Within r²SCAN, tetragonal Zr₄TaGe₄ (P4₁, No. 76) is found to have an E_form of -0.84 eV atom⁻¹. monoclinic Mg₂NiGe₂ (C2/m, No. 12) was studied in r²SCAN, where its E_form equals -0.29 eV atom⁻¹. HgInPSe (R3m) was studied in r²SCAN, where its atomic volume equals 27.4 Å³/atom. Within r²SCAN, rhombohedral Sc₂Cu₁₇ (02-21) (R-3m, No. 166) is found to have a surface energy per unit area of 1.62 J m-2. Within r2SCAN+rVV10, trigonal CaGe₂ (P-3m1, No. 164) is found to have an atomic volume of 22.7 Å³/atom. Within r²SCAN, tetragonal LiPd₆Te (I4/mmm, No. 139) is found to have an E_form of -0.30 eV atom⁻¹. tetragonal LaAuAl₃ (I4mm, No. 107) was studied in r²SCAN, where its net spin moment equals 0.00 μ_B/atom. Within r²SCAN, monoclinic ZrCu₃Si₂ (C2/m, No. 12) is found to have a calculated VBM–CBM gap of 0.00 eV. Within r²SCAN, antiperovskite Ca3PbO (Pm-3m) is found to have a bulk modulus B of 58 GPa. orthorhombic Hf₃AlN (130) (Cmcm, No. 63) was studied in r2SCAN+rVV10, where its work function equals 4.01 eV. cubic Ta₃Ga₂N (P4₁32, No. 213) was studied in r²SCAN, where its atomic volume equals 14.2 Å³/atom. monoclinic Nb₂Te₂S (010) (P2₁/m, No. 11) was studied in r²SCAN (remark: on (010), next to Nb), where its dissociation barrier of adsorbed H₂ (r2SCAN) equals 0.33 eV, its DFT-r2SCAN transition-state energy for bond cleavage in H₂ equals -0.04 eV and its E_ads(dissociated H₂, adjacent fragments, r2SCAN) equals -0.08 eV.